Computed values

1. rutile TiO2 with 2 Ga for Ti and 1 O vacancy in 8 formula units, lowest arrangement found, (001) film at 0% biaxial strain, space group P1, the ideal rutile cell's axes a ≤ b, single domain at 0 K and fixed strain: PBEsol (remark: the same calculation in r2SCAN+rVV10 missed its lab check; functionals disagree on whether it's polar; the cell is polar, so this may be a frozen ferroelectric's response; undoped rutile TiO2 comes out much too soft) minimum principal static relative permittivity 56.2, median eigenvalue of the static permittivity tensor εs 93.5, static relative permittivity εr (maximum principal value) 135